When substitutional Ge on the Al site (Ge_Al) in AlGaP₂ in R3m (25% Ge doping) is calculated with PBE, the cell parameter a is 3.910 Å, the cell length c is 19.07 Å, the average distance from the impurity site to the 4 nearest atoms is 2.431 Å and the volume change per atom is 0.799 %.